First-principles data

| compound | case | functional | H-C distance (bond that the reaction forms) [Å] | H-C Mayer bond order (bond that the reaction forms) |
|---|---|---|---|---|
| transition state of the gas-phase protolysis Pt(MeCp)(CH3)2Cl + HCl → Pt(MeCp)(CH3)Cl2 + CH4 | singlet path, step 1 of 2 | ωB97X-D3(BJ) | 1.29 | 0.48 |